Computed values

Formula  Method  Binding energy per unit area [meV/Å²]  Interlayer distance [Å]  Interfacial dipole step ΔV [eV]
CdI₂/BiTeCl bilayer  r²SCAN+rVV10  8.82  3.50  -0.0168
PtSe2 on GaGeTe  r²SCAN+rVV10  13.4  3.68  0.136
In2Se3-tet/Mo₀.₅W₀.₅Te₂ bilayer  r²SCAN+rVV10  14.5  3.67  0.0357
PtSSe/WS₂ bilayer  r²SCAN+rVV10  16.1  3.51  0.000784
PtTe₂/GeS bilayer  r²SCAN+rVV10  19.7  3.31  -0.0254
PtTe₂/WSeS bilayer  r²SCAN+rVV10  15.8  3.59  -0.0834
MoSe₂/ZrSeS bilayer  r²SCAN+rVV10  15.4  3.41  -0.0633
MgCl2 on Sb2Te3  r²SCAN+rVV10  10.1  3.67  -0.0871